Calculated properties

the gas-phase reaction Ge(OMe)4 + H2S → Ge(OMe)3(SH) + MeOH
functional: CCSD(T)//PBE0-D3(BJ)
remark: not checked against measurements
molar enthalpy of reaction, Δ_rH_m, at 298 K: -2.5 kJ mol⁻¹

the gas-phase reaction Sr(acac)2 + H2O → Sr(OH)(acac) + Hacac, acac: acetylacetonato
functional: r2SCAN-D4//PBE0-D3(BJ)
remark: not checked against measurements
molar enthalpy of reaction, Δ_rH_m, at 298 K: 119.8 kJ mol⁻¹

the gas-phase reaction Ti(NEt2)(OMe)3 → Ti(NHEt)(OMe)3 + C2H4
functional: ωB97M-V//PBE0-D3(BJ)
remark: not checked against measurements
molar enthalpy of reaction, Δ_rH_m, at 298 K: 79.8 kJ mol⁻¹
ΔrG (298 K, 1 bar): 29 kJ mol⁻¹
ΔrG (500 K, 1 bar): -7 kJ mol⁻¹
ΔrG (700 K, 1 bar): -42 kJ mol⁻¹

gas-phase formation of InHF2 and BH2F from InF3 and BH3 via ligand exchange
functional: CCSD(T)//ωB97X-D3(BJ)
remark: not checked against measurements
H(products) − H(reactants) at 298 K: -129.1 kJ mol⁻¹

gas-phase reaction Al(EtCp)I2 → Al(CH3)I2 + cyclo[C(CH2)CHCHCHCH]
functional: rev-vdW-DF2//PBE0-D3(BJ)
remark: not checked against measurements
298 K enthalpy of reaction: 139.0 kJ mol⁻¹

gas-phase reaction HfCpCl3 + Si(OH)(OSiH3)3 → HfCp(OH)Cl2 + SiCl(OSiH3)3, second reactant: a molecular model of a lone silanol; surface modeled: silica
functional: ωB97M-V//ωB97X-D3(BJ)
remark: not checked against measurements
H(products) − H(reactants) at 298 K: 38.5 kJ mol⁻¹
Gibbs free energy of reaction at 100 °C and 1 bar: 36.9 kJ mol⁻¹
Gibbs free energy of reaction at 200 °C and 1 bar: 36.4 kJ mol⁻¹
Gibbs free energy of reaction at 300 °C and 1 bar: 35.8 kJ mol⁻¹
Gibbs free energy of reaction at 400 °C and 1 bar: 35.1 kJ mol⁻¹

gas-phase oxidative-addition reaction [Rh(acac)(CO)] + HI → [RhH(acac)I(CO)], acac: acetylacetonate
functional: ωB97M-V//ωB97X-D3(BJ)
remark: this method missed its lab check on transition metals' reaction enthalpies
H(products) − H(reactants) at 298 K: -153.0 kJ mol⁻¹
Gibbs free energy of reaction at 100 °C and 1 bar: -97.5 kJ mol⁻¹
Gibbs free energy of reaction at 200 °C and 1 bar: -82.2 kJ mol⁻¹
Gibbs free energy of reaction at 300 °C and 1 bar: -66.9 kJ mol⁻¹
Gibbs free energy of reaction at 400 °C and 1 bar: -51.7 kJ mol⁻¹

the gas-phase reaction Nb((CH3)3CN)(N(CH3)2)3 → Nb(CH3C(CH3)N)(N(CH3)2)3 + CH3
functional: optB88-vdW//PBE0-D3(BJ)
remark: not checked against measurements
298 K enthalpy of reaction: 262.9 kJ mol⁻¹

gas-phase reaction CH3 → CH2 + H
functional: optB88-vdW//PBE0-D3(BJ)
298 K enthalpy of reaction: 461.4 kJ mol⁻¹

gas-phase reaction CoCp(CO) + Si(CH3)(OSiH3)3 → Co(Si(OSiH3)3)(CH3)Cp(CO), second reactant: a molecular model of a methyl; surface modeled: a low-k organosilicate
functional: ωB97M-V//ωB97X-D3(BJ)
remark: not checked against measurements; a species has a lower, rearranged form; a species is a high-lying singlet, not what would really form
H(products) − H(reactants) at 298 K: 6.8 kJ mol⁻¹
Gibbs free energy of reaction at 100 °C and 1 bar: 89.4 kJ mol⁻¹
Gibbs free energy of reaction at 200 °C and 1 bar: 111.7 kJ mol⁻¹
Gibbs free energy of reaction at 300 °C and 1 bar: 133.8 kJ mol⁻¹
Gibbs free energy of reaction at 400 °C and 1 bar: 155.9 kJ mol⁻¹

the gas-phase reaction SiH4 → SiH2 + H2
functional: r2SCAN+rVV10//PBE0-D3(BJ)
remark: the same calculation in ωB97M-V missed its lab check
298 K enthalpy of reaction: 255.0 kJ mol⁻¹

the gas-phase protolysis Al(CH3)2Cl + HN(CH3)2 → Al(N(CH3)2)(CH3)2 + HCl
functional: CCSD(T)//ωB97X-D3(BJ)
H(products) − H(reactants) at 298 K: 70.5 kJ mol⁻¹

gas-phase reaction SiCl2I2 → SiCl2I + I
functional: ωB97M(2)//PBE0-D3(BJ)
298 K enthalpy of reaction: 294.1 kJ mol⁻¹

gas-phase reaction GaCl2(NEt2) → GaHCl2 + EtN=CHMe
functional: r2SCAN-D4//PBE0-D3(BJ)
remark: not checked against measurements
molar enthalpy of reaction, Δ_rH_m, at 298 K: 109.5 kJ mol⁻¹

gas-phase reaction La(iPrCp)3 + HF → La(iPrCp)2F + iPrCpH
functional: r2SCAN-D4//PBE0-D3(BJ)
remark: not checked against measurements
molar enthalpy of reaction, Δ_rH_m, at 298 K: -23.3 kJ mol⁻¹

gas-phase addition pathway from WO2Cl2 + SiH4 to WH(O)(SiH3O)Cl2
functional: r2SCAN-D4//ωB97X-D3(BJ)
remark: not checked against measurements
H(products) − H(reactants) at 298 K: -47.7 kJ mol⁻¹